First-principles data

Crystal	Case	Theory	Remark	Result
carbon-doped InP (F-43m) with a dopant concentration of 3.1×10²⁰ atoms/cm³ (1.56% of the indium replaced)	periodic array of neutral dopants, at the undoped r2SCAN+rVV10 lattice, site symmetry 3m, no spin-orbit coupling	TASK on r²SCAN geometries	not checked against measurements; another form is close in energy, and other methods may prefer it	total magnetization per dopant atom 1 μB; C local moment 0.36 μB; local magnetic moment on the neighbors of C -0.01 μB
the reaction RhO(cod)* → Rh(cod)* + O* on Rh(100)	cod: 1,5-cyclooctadiene	r²SCAN+rVV10//rev-vdW-DF2	the same calculation in rev-vdW-DF2 missed its lab check; the saddle has no imaginary mode on a rigid slab	energy barrier for the surface reaction from the adsorbed initial state 0.17 eV
Sr+Ta co-substituted HfO2 with the tetragonal P42/nmc structure (cation-site fractions: 3.12% Sr, 6.25% Ta)	stress-free, one quasi-random Hf29Ta2SrO64 cell	r²SCAN	not checked against measurements; the tetragonal cell is distorted, and is tetragonal only on average	calculated band gap (counting any defect levels) 4.30 eV
bare β-Ga2O3(010) slab	etch step *Ga + *OH + HF(g) → *Ga-F + H2O(g) (HF turning OH into H2O; once the site has reacted with 1 HF), 1.37 nm² cell	r²SCAN+rVV10	the surface is metastable, as it has a lower form	ZPE correction to the activation energy from the adsorbed state -0.02 eV; ZPE correction to the transition-state energy relative to the separated reactants 0.06 eV; ZPE(adsorbed reactant state) − ZPE(separated reactants) 0.08 eV; ZPE(separated products) − ZPE(separated reactants) -0.02 eV